DFT results

PET-OMat-S (machine-learned potential) run on SrIrZnGa [R3m] finished: bulk modulus B0 = 60 GPa
GGA-PBEsol run on Ti3Cu2Al [P4/mmm] finished: bulk modulus B0 = 134 GPa
r²SCAN run on β-tellurium(VI) oxide, pressurized to 6 GPa finished: bulk modulus B0 = 145 GPa
PET-OMAD-S (machine-learned potential) run on HfZrSi2 [Amm2] finished: bulk modulus B0 = 139 GPa
HISS run on SrCuGe3 [I4mm] finished: bulk modulus B0 = 69 GPa
GGA-PBEsol run on Cd3SSeTe [P3m1] finished: bulk modulus B0 = 49 GPa
WC run on Sr2CdO2Br2 [C2/m] finished: bulk modulus B0 = 46 GPa
optPBE-vdW run on GaBP2 [P-4m2] finished: bulk modulus B0 = 105 GPa
GGA-PBEsol run on Mg2Sc3Cu [P4/mmm] finished: bulk modulus B0 = 58 GPa
GGA-PBEsol run on ScHfMo4 [F-43m] finished: bulk modulus B0 = 192 GPa
SevenNet-0 (machine-learned potential) run on BaCrF6 [R-3] finished: bulk modulus B0 = 12 GPa
GGA-PBEsol run on La2GeTiO6 [R-3] finished: bulk modulus B0 = 122 GPa
HSEsol run on In2AlNSb2 [P3m1] finished: bulk modulus B0 = 62 GPa
GGA-PBEsol run on YCoNi3Sn [P2/m] finished: bulk modulus B0 = 155 GPa
PET-OMAD-S (machine-learned potential) run on Ti3MoRu2 [Cmmm] finished: bulk modulus B0 = 189 GPa
GGA-PBEsol run on HfPd3Zn2 [P4/mmm] finished: bulk modulus B0 = 161 GPa